First-principles data

MgZn2S3 (space group #36) was studied in r2SCANh, where its calculated min. direct gap equals 3.90 eV, its ρ_calc equals 3.38 g cm⁻³ and its E_hull (compound itself excluded from the hull) equals 17 meV per atom.